DFT results

| Formula | Space group | Theory | C K-edge linear dichroism [Mb] | BSE depth of the lowest-energy C K-edge XAS peak below the CBM [eV] |
|---|---|---|---|---|
| orthorhombic CCl$_2$F$_2$ | #43 | BSE on r2SCAN | 21.30 | 5.2 |
| trigonal Ca$_2$(CN$_2$)F$_2$ | #164 | BSE on r2SCAN | 21.10 | 3.8 |
| C2F4 | P21/c | BSE on r2SCAN | 14.59 | 7.0 |
| tetragonal Al$_2$CS | #122 | BSE on r2SCAN | 0.60 | -2.3 |
| trigonal Tb$_2$CI$_2$ | #164 | BSE on r2SCAN | 3.00 | -0.7 |
| K2Mg(CO3)2 | R-3m | BSE on r2SCAN | 26.00 | 6.0 |